Crystal, System, Functional, Remark, Result
"methylated amorphous SiO2 as a model for SiOCH, with 2.8 Si–CH3 nm⁻² and 1.4 OH nm⁻²", "reaction O-H* + EtI → O-C2H5* + HI (EtI = iodoethane), 1.45 nm² periodic slab, gas held at 10 Pa", transition-state theory on r2SCAN+rVV10, this method missed its lab check on sticking probabilities; one patch of a glass that a learned potential made; the slab may have a lower form, "log10 of the net turnover frequency in s⁻¹ at 150 °C, neglecting competing reactions -18.1; log10 of the net turnover frequency in s⁻¹ at 250 °C, neglecting competing reactions -14.5; log10 of the net turnover frequency in s⁻¹ at 350 °C, neglecting competing reactions -12.1; log10 of the net turnover frequency in s⁻¹ at 450 °C, neglecting competing reactions -10.3"
a-Si3N4 with 4.3 NH2/nm² and 4.3 NH/nm², "reaction C2H2N3* + H* → triazole at a full inhibitor layer of 1,2,4-triazole (bound by triazole + NH2* → C2H2N3* + NH3; 3.4 per nm²), 1.16 nm² surface unit cell", transition-state theory on r2SCAN+rVV10, this method missed its lab check on layers' densities and losses; a higher saddle may lie on the way; its edge-sharing tetrahedra may be unusually reactive; one patch of a glass that a learned potential made; the loss may only thin the layer; the slab has a lower form, "log10 of the net turnover frequency in s⁻¹ at 150 °C, neglecting competing reactions -26.1; log10 of the net turnover frequency in s⁻¹ at 250 °C, neglecting competing reactions -17.7; log10 of the net turnover frequency in s⁻¹ at 350 °C, neglecting competing reactions -12.0; log10 of the net turnover frequency in s⁻¹ at 450 °C, neglecting competing reactions -8.0"
"Mo native oxide, modeled as a-MoO3 with 4.1 OH/nm²", "reaction O-H* + Hf(NO3)4 → O-Hf(NO3)3* + HNO3, 1.46 nm² periodic slab, gas held at 10 Pa", transition-state theory on r2SCAN+rVV10, this method missed its lab check on sticking probabilities; a structure isn't fully relaxed; one patch of a glass that a learned potential made, "log10 of the net turnover frequency in s⁻¹ at 150 °C, neglecting competing reactions 4.1; log10 of the net turnover frequency in s⁻¹ at 250 °C, neglecting competing reactions 4.0; log10 of the net turnover frequency in s⁻¹ at 350 °C, neglecting competing reactions 3.7; log10 of the net turnover frequency in s⁻¹ at 450 °C, neglecting competing reactions 3.1"
a-TiO2 slab with 4.1 surface OH per nm², "reaction O-H* + MoO2Cl2 → O-MoO2Cl* + HCl at a full inhibitor layer of butanethiol (bound by BuSH + OH* → C4H9S* + H2O; 2.7 per nm²), 1.46 nm² periodic slab, gas held at 10 Pa", transition-state theory on rev-vdW-DF2//r2SCAN+rVV10, not checked against measurements; an unconfirmed saddle; one patch of a glass that a learned potential made; other bonds change too; the separated products may be too high; with estimated vibrations, "log10 of the net turnover frequency in s⁻¹ at 250 °C, neglecting competing reactions 3.6; log10 of the net turnover frequency in s⁻¹ at 400 °C, neglecting competing reactions 2.7; log10 of the net turnover frequency in s⁻¹ at 550 °C, neglecting competing reactions 2.1"
pristine Cu(111), "reaction RuCp2 → C10H9Ru* + H* (by C-H scission; RuCp2 = bis(cyclopentadienyl)ruthenium) at a full inhibitor layer of 3-hexyne (bound by hexyne → C6H9* + ½ H2; 2.7 per nm²), 1.48 nm² periodic slab, gas held at 10 Pa", transition-state theory on rev-vdW-DF2//r2SCAN+rVV10, "not checked against measurements; an unconfirmed saddle; assumes that the H is carried off; the inhibitors move aside, over an unknown barrier; with estimated vibrations", "log10 of the net turnover frequency in s⁻¹ at 150 °C, neglecting competing reactions -17.8; log10 of the net turnover frequency in s⁻¹ at 250 °C, neglecting competing reactions -14.3; log10 of the net turnover frequency in s⁻¹ at 350 °C, neglecting competing reactions -12.0"
bare TiN(100), "reaction Ru(dmbd)(CO)3 → Ru(dmbd)(CO)2* + CO* (Ru(dmbd)(CO)3 = tricarbonyl(2,3-dimethylbutadiene)ruthenium) at a full inhibitor layer of trimethoxy(propyl)silane (bound by Si(nPr)(OMe)3 → SiC5H13O2* + CH3O*; 1.7 per nm²), 1.78 nm² cell, gas at 10 Pa", transition-state theory on rev-vdW-DF2//r2SCAN+rVV10, "not checked against measurements; an unconfirmed saddle; its electronic state is in doubt; the product can fall back, so it assumes a further step that takes 1 s; with estimated vibrations", "log10 of the net turnover frequency in s⁻¹ at 150 °C, neglecting competing reactions -21.5; log10 of the net turnover frequency in s⁻¹ at 250 °C, neglecting competing reactions -20.5; log10 of the net turnover frequency in s⁻¹ at 350 °C, neglecting competing reactions -19.8"
bare Ru(0001), "reaction Hf(NEtMe)4 → C12H31HfN4* + H* (by C-H scission; Hf(NEtMe)4 = tetrakis(ethylmethylamido)hafnium) at a full inhibitor layer of aniline (bound by aniline → C6H6N* + ½ H2; 1.9 per nm²), less one molecule per cell,, 1.57 nm² cell, gas at 10 Pa", transition-state theory on r2SCAN+rVV10, not checked against measurements; assumes that the H is carried off; with estimated vibrations, "log10 of the net turnover frequency in s⁻¹ at 150 °C, neglecting competing reactions 4.1; log10 of the net turnover frequency in s⁻¹ at 250 °C, neglecting competing reactions 4.1; log10 of the net turnover frequency in s⁻¹ at 350 °C, neglecting competing reactions 4.0"
pristine W(110), "reaction HfCp(OMe)3 → C8H13HfO3* + H* (by C-H scission; HfCp(OMe)3 = (cyclopentadienyl)trimethoxohafnium) at a full inhibitor layer of butanethiol (bound by BuSH → C4H9* + S* + ½ H2; 2.7 per nm²), 1.48 nm² periodic slab, gas held at 10 Pa", transition-state theory on r2SCAN+rVV10, not checked against measurements; assumes that the H is carried off; with estimated vibrations, "log10 of the net turnover frequency in s⁻¹ at 150 °C, neglecting competing reactions -9.7; log10 of the net turnover frequency in s⁻¹ at 250 °C, neglecting competing reactions -9.3; log10 of the net turnover frequency in s⁻¹ at 350 °C, neglecting competing reactions -8.9"
"hydroxylated monoclinic ZrO2(-111), with 4.5 bridging OH per nm², carrying the product of O-H* + RuCp2 → O-Ru(C5H5)* + CpH", "reaction Ru(C5H5)* + H2 → RuH(C5H5)* + H* (with that H on an atom that held the fragment), 1.33 nm² periodic slab, gas held at 10 Pa", transition-state theory on ωB97M-V//r2SCAN+rVV10, "not checked against measurements; a lower path may exist; the precursor's own reaction is doubtful; the product can fall back, so it assumes a further step that takes 1 s", "log10 of the net turnover frequency in s⁻¹ at 150 °C, neglecting competing reactions -8.6; log10 of the net turnover frequency in s⁻¹ at 250 °C, neglecting competing reactions -6.5; log10 of the net turnover frequency in s⁻¹ at 350 °C, neglecting competing reactions -6.4; log10 of the net turnover frequency in s⁻¹ at 450 °C, neglecting competing reactions -7.0"
pristine Co(0001), "reaction Ru(tmm)(CO)3 → Ru(tmm)(CO)2* + CO* (Ru(tmm)(CO)3 = tricarbonyl(trimethylenemethane)ruthenium) at a full inhibitor layer of 3-hexyne (bound by hexyne → C6H9* + ½ H2; 3.4 per nm²), 1.47 nm² periodic slab, gas held at 10 Pa", transition-state theory on rev-vdW-DF2//r2SCAN+rVV10, "not checked against measurements; from a constrained structure, not a true saddle; the top may be a constrained point on the way into the layer; with estimated vibrations", "log10 of the net turnover frequency in s⁻¹ at 150 °C, neglecting competing reactions -27.6; log10 of the net turnover frequency in s⁻¹ at 250 °C, neglecting competing reactions -22.8; log10 of the net turnover frequency in s⁻¹ at 350 °C, neglecting competing reactions -19.5"
pristine Mo(110), "reaction Mo(C6H6)2 → C12H11Mo* + H* (by C-H scission) at a full inhibitor layer of bis(dimethylamino)dimethylsilane (bound by SiMe2(NMe2)2 → SiC6H17N2* + ½ H2; 2.0 per nm²), less one molecule per cell,, 1.54 nm² periodic slab, gas held at 10 Pa", transition-state theory on rev-vdW-DF2//r2SCAN+rVV10, "not checked against measurements; a structure isn't fully relaxed; an unconfirmed saddle; assumes that the H is carried off; its electronic state is in doubt; the inhibitors move aside, over an unknown barrier; with estimated vibrations", "log10 of the net turnover frequency in s⁻¹ at 150 °C, neglecting competing reactions 4.2; log10 of the net turnover frequency in s⁻¹ at 250 °C, neglecting competing reactions 4.2; log10 of the net turnover frequency in s⁻¹ at 350 °C, neglecting competing reactions 4.1"
a-Al2O3 slab with 7.2 surface OH per nm², "reaction O-H* + MoO2Cl2 → O-MoO2Cl* + HCl at a full inhibitor layer of 1,3-diisopropylimidazol-2-ylidene (bound by IiPr → IiPr*; 0.9 per nm²), 1.11 nm² periodic slab, gas held at 10 Pa", transition-state theory on ωB97M-V//r2SCAN+rVV10, not checked against measurements; one patch of a glass that a learned potential made; the slab has a lower form; with estimated vibrations, "log10 of the net turnover frequency in s⁻¹ at 250 °C, neglecting competing reactions 4.1; log10 of the net turnover frequency in s⁻¹ at 400 °C, neglecting competing reactions 4.2; log10 of the net turnover frequency in s⁻¹ at 550 °C, neglecting competing reactions 4.1"